First-principles data

When a neutral phosphorus antisite on the nitrogen site (PN) in trigonal GaAlNP (P3m1) (36-atom cell, from the pure elements) is calculated with DFT-r2SCAN, the energy of formation is -0.01 eV.
We ran r2SCAN+D3(BJ) on trigonal Nb2VS6 (P-31m) and found that its net spin moment is 0.25 Bohr magnetons per atom.